DFT results

Formula & System & Functional & Remark & Result \\
\hline
Cl-terminated Si0.5Ge0.5(100)-(2×1) with one Cl per dimer atom & etch step (*Ge)(*Si)(*SiCl)GeCl + HCl(g) → (*Si)(*SiCl)GeCl2 + *GeH (HCl breaking the Ge-Ge back bond), at the Ge that starts bonded to Cl at 2.16, Si at 2.40, Si at 2.47 and Ge at 2.44 Å, whose 2.44 Å bond breaks, 1.22 nm² cell & RPBE//r²SCAN+rVV10 & not checked against measurements; one random arrangement of the alloy & adsorption energy before reaction (negative if bound) 0.07 eV; reaction energy (from the separated reactants to the product) 1.34 eV \\
Si(100)-(2×1):Cl with one Cl on each dimer atom & etch step (*Si)2(*SiCl)SiCl + HCl(g) → (*Si)(*SiCl)SiCl2 + *SiH (HCl breaking the Si-Si back bond), 1.18 nm² surface cell & ωB97M-V//r²SCAN+rVV10 with a CCSD(T) cluster correction & not checked against measurements & adsorption energy before reaction (negative if bound) -0.15 eV; reaction energy (from the separated reactants to the product) 0.15 eV \\
α-cristobalite SiO2(101) with 4.9 single silanols per nm² & etch step (*O)3Ti(OH) + HCl(g) → (*O)3TiCl + H2O(g) (HCl replacing OH; Ti in place of the reacting Si atom), 1.63 nm² cell & HSE06-D3(BJ)//r²SCAN+rVV10 with a CCSD(T) cluster correction & not checked against measurements & adsorption energy before reaction (negative if bound) -0.34 eV; reaction energy (from the separated reactants to the separated products) -0.28 eV; reaction energy (from the separated reactants to the adsorbed products, before desorption) -0.86 eV; desorption energy of the gaseous product 0.58 eV \\
aminated monoclinic HfO2(001), with 3.8 bridging NH2 and 3.8 bridging OH per nm² & reaction N-H* + MoO2Cl2 → N-MoO2Cl* + HCl (first ligand exchange), 1.06 nm² surface cell & HSE06-D3(BJ)//r²SCAN+rVV10 & not checked against measurements & adsorption energy before reaction (negative if bound) -2.14 eV; reaction energy (from the separated reactants to the separated products) -0.05 eV; reaction energy (from the separated reactants to the separated products, at the best site found) -0.72 eV; reaction energy (from the separated reactants to the adsorbed products, before desorption) -0.69 eV; desorption energy of the gaseous product 0.64 eV \\